Calculated properties

[CCSD(T)//ωB97X-D3(BJ)] dissociative electron ionisation of an isolated AlH₂(NH₃) molecule giving neutral AlH(NH₃), H⁺ and 2 outgoing electrons (remark: not checked against measurements): thermodynamic threshold energy at 0 K = 16.10 eV
[HSE06] Al3 Pt5 (Pbam), r2SCAN cell and atomic positions, with b > a > c: G/A (ballistic) across (111) = 0.351 ×10¹⁵ S/m²
[r2SCAN+rVV10] wurtzite-structure GaN with 33.3% of its cation sites occupied by Sc, fully relaxed, single Ga₃₂Sc₁₆N₄₈ SQS, single domain (remark: this method missed its lab check): d33 = 12.9 pm/V, d31 = -5.1 pm/V, d15 = -3.3 pm/V, d33,f (clamped film, along c) = 7.48 pm/V
[ωB97X-D3(BJ)] ligand redistribution MoF₆(g) + BH₃(g) → MoHF₅(g) + BH₂F(g): bond length r(Mo–F) (reactant 1, reacting bond) = 1.82 Å, BO_Mayer(Mo–F) of the reacting bond in reactant 1 = 0.97, Hirshfeld atomic charge on molybdenum in reactant 1 = 1.15 e, length of the boron–hydrogen bond that reacts in the second reactant = 1.20 Å, B–H Mayer bond order in the second reactant (reacting bond) = 0.98, Hirshfeld (stockholder) charge of boron in the second reactant = 0.18 e
[r2SCAN] amorphous-phase InGaZnO₄, O atom (bonded to 2 In and 1 Ga; to 3 In and 1 Ga without the defect; 1.97 Å from the defect) at interstitial H (charge -1; as a hydroxyl; nearest metals Zn at 2.4 Å, Ga at 2.4 Å, Zn at 2.5 Å, In at 2.7 Å and In at 2.8 Å) (remark: not checked against measurements; a learned potential made the glass; metals trap two of the electrons, and in HSE06 such forms are almost never as stable as charge +1; without the cell's charged background, about 0.2 eV higher per unit of positive charge; with the core hole its sign may differ): initial-state ΔBE(O 1s) vs. the O mean in the defect-free film = -0.25 eV, initial-state O 1s core-level binding energy shift relative to the same atom in the defect-free structure = -0.04 eV
[r2SCAN] amorphous indium-gallium oxide (1:2 In:Ga), In atom (bonded to 6 O; to 5 O without the defect; 3.79 Å from the defect) at interstitial H (charge -1; as H on metal; nearest metals Ga at 1.5 Å, Ga at 2.2 Å, Ga at 2.8 Å, Ga at 3.1 Å and Ga at 3.7 Å) (remark: such values missed their lab check, which had only other elements; a learned potential made the glass; usually not the lowest form at this charge; includes a lasting rearrangement of the glass): quadrupole coupling constant C_Q of ¹¹⁵In = -226 MHz, asymmetry parameter η of the electric field gradient tensor = 0.44
[rev-vdW-DF2] SiCl3OH adsorbed on Si-terminated Mo3Si(110): change in zero-point energy upon adsorption = 0.01 eV, net QTAIM charge on the adsorbate = -0.05 e, ΔΦ_ads at an area of 1.35 nm² per adsorbate = -0.30 eV, highest unscaled harmonic adsorbate frequency ω_max = 3519 cm⁻¹
[HSE06] tetragonal P42/nmc ZrO₂ with Ga substituting 3.12% of the cation sites and F substituting 1.56% of the anion sites, fully relaxed, single Zr₃₁GaO₆₃F SQS (remark: not checked against measurements): calculated electronic band gap (counting any defect levels) = 5.8 eV
[HSE06 on r2SCAN geometries] amorphous 1:1:2 indium-gallium-zinc oxide, O atom (bonded to 1 In and 2 Ga; 3.66 Å from the defect) at interstitial H (charge -1; as a hydroxyl; nearest metals Ga at 2.4 Å, In at 2.6 Å, Zn at 2.9 Å, Ga at 3.1 Å and Ga at 3.3 Å) (remark: such values missed their lab check; a learned potential made the glass; metals trap two of the electrons, and in HSE06 such forms are almost never as stable as charge +1; includes a lasting rearrangement of the glass): ¹⁷O quadrupolar coupling constant C_Q = 5.79 MHz
[r2SCAN] amorphous 3:1:1 indium-gallium-zinc oxide, O atom (neighbours Zn at 1.93 Å (which has 4 O), In at 2.04 Å (4 O), In at 2.21 Å (5 O), In at 2.30 Å (5 O); 2.46 Å from the defect) at an O vacancy (charge +1; the missing O was bonded to 2 In and 1 Ga; nearest metals In at 1.7 Å, Ga at 2.0 Å, In at 2.3 Å, In at 3.0 Å and In at 3.4 Å) (remark: a learned potential made the glass; it may ionize in a larger cell; this form is never the stable one in HSE06): spin-up minus spin-down s-electron count in the atomic PAW sphere = 0.008 electrons, p-orbital spin population in the atom's PAW sphere = 0.089 electrons
[r2SCAN] B2 NiAl (Pm-3m): cell length a = 2.8638 Å; vs measured: a = 2.874 Å (CsCl type, single crystal, 298 K)
[r2SCAN+rVV10] Hf(OEt)4 adsorbed on 4H-SiC(0001), with one OH on each top Si atom, molecular adsorption, coverage 0.56 nm⁻² (remark: an idealized termination; at best metastable, as a reacted form is lower in r2SCAN+rVV10): shortest Hf_ads–O_surf bond distance = 2.41 Å, smallest H-acceptor separation among surface-donated O-H···O hydrogen bonds = 1.41 Å, largest Δr(Hf–O) upon adsorption = 0.125 Å, largest Δr(C–O) upon adsorption = 0.022 Å
[scalar-relativistic PBE0] isolated neutral Al–Sn diatomic system, head-on approach along the lowest potential curve found, at the stated c.m. energy (remark: not checked against measurements; the basis may hold a barely bound electron too tightly): distance of closest approach at 3000 eV = 0.3624 Å
[HSE06] near-interfacial O_i defect in an a-SiO₂/a-InGaZnO₄ stack, host a-SiO₂, depth from interface 2: 1.6 Å, bonded neighbors: 2 O at q = +2, 2 Si at q = -2 (remark: one site in one model; a metastable level; the defect moves or rebonds away from this site; not converged with the cell's size; this method missed its lab check): Fermi level above the amorphous InGaZnO₄ VBM at which charge states 0 and -1 have equal formation energy = 2.48 eV, trap level (0/-1) below E_C of a-InGaZnO₄ = 0.14 eV, Fermi level above the amorphous SiO₂ VBM at which charge states 0 and -1 have equal formation energy = 3.53 eV, trap level (0/-1) below E_C of a-SiO₂ = 3.94 eV, Fermi level above the amorphous InGaZnO₄ VBM at which charge states -1 and -2 have equal formation energy = 1.88 eV, trap level (-1/-2) below E_C of a-InGaZnO₄ = 0.74 eV
[transition-state theory on r2SCAN+rVV10] OH-terminated amorphous HfO₂ (6.7 OH nm⁻²), reaction O-H* + Hf(MeCp)2Me2 → O-Hf(MeCp)2Me* + CH4 (Hf(MeCp)2Me2 = dimethylbis(methylcyclopentadienyl)hafnium) at a full inhibitor layer of bis(dimethylamino)dimethylsilane (bound by SiMe2(NMe2)2 + H* → SiC4H12N* + C2H7N; 1.7 per nm²), less one molecule per cell,, 1.19 nm² surface unit cell, gas-phase pressure of 10 Pa (remark: not checked against measurements; one patch of a glass that a learned potential made; with estimated vibrations): log10 of the desorption rate constant of the gaseous product in s⁻¹ at 250 °C = 11.3, log10 of the reaction probability at 250 °C = -4.6
[r2SCAN + Landauer transport] a fault with a vector of about [0.67 -0.33 0.16], which began as the Al-rich antiphase boundary on (1 1 1) with displacement vector 1/2[1 -1 1] in CsCl-type IrAl (remark: this method missed its lab check on pure metals' clean boundaries; it slid to another displacement vector as it relaxed; may not be converged): RA = 5.75 fΩ m², average reflection probability R = 64.1 %, Landauer–Büttiker conductance per unit area = 0.1116 ×10¹⁵ S/m²